Crystal  System  Method  Remark  Result
B2 adsorbate on the silicon-terminated (112) face of tetragonal-phase WSi₂  -  rev-vdW-DF2  -  nearest surface Si distance from adsorbate B 1.91 Å; nearest surface W distance from adsorbate B 2.33 Å; B-B bond length of the adsorbed species 1.58 Å
BN adsorbed on Si-terminated CoSi2(111)  -  rev-vdW-DF2  -  nearest surface Si distance from adsorbate B 1.95 Å; nearest surface Co distance from adsorbate B 2.11 Å; nearest surface Si distance from adsorbate N 1.74 Å; nearest surface Co distance from adsorbate N 2.18 Å; B–N bond length in the adsorbate 1.32 Å
BBB(ads) on NbSi₂(10-12) with Si termination  -  rev-vdW-DF2  the surface itself rearranges  nearest surface Si distance from adsorbate B 2.01 Å; nearest surface Nb distance from adsorbate B 2.26 Å; longest boron-boron bond length in the adsorbate 1.78 Å
BH₃ on the Si(100)-(2×1):H surface, one H on every dimer atom  coverage 0.85 per nm², intact  r2SCAN+rVV10  -  minimum B-Si distance between adsorbate B and surface Si 2.24 Å; minimum B-H distance between adsorbate B and surface H 1.31 Å; maximum change in B–H bond length upon adsorption 0.031 Å
BC adsorbed on Si-terminated MnP-type RhSi(011) (axes b < a < c)  -  rev-vdW-DF2  -  nearest surface Si distance from adsorbate B 1.87 Å; nearest surface Rh distance from adsorbate B 2.35 Å; nearest surface Si distance from adsorbate C 1.74 Å; nearest surface Rh distance from adsorbate C 2.25 Å; B–C bond length in the adsorbate 1.41 Å